Computed values

Formula	System	Theory	Remark	Adsorption energy (negative if bound) [eV]
SiH3(NMe2) adsorbed on amorphous SiO2 with 4.1 F per nm²	non-dissociative adsorption, θ = 0.69 nm⁻²	r2SCAN+rVV10	not checked against measurements; one small patch, and a learned potential made the glass; the surface is metastable, as it has a lower form	-0.54
MeOH adsorbed on amorphous HfO2 with 6.7 F per nm²	non-dissociative adsorption, θ = 0.84 nm⁻²	rev-vdW-DF2//r2SCAN+rVV10	not checked against measurements; one small patch, and a learned potential made the glass; the surface is metastable, as it has a lower form; a bond of the surface opens	-1.33
SiH2(NHtBu)2 adsorbed on Si(111), with one CH3 on each top Si atom	coverage 0.65 per nm², intact	ωB97M-V//r2SCAN+rVV10	not checked against measurements	-0.58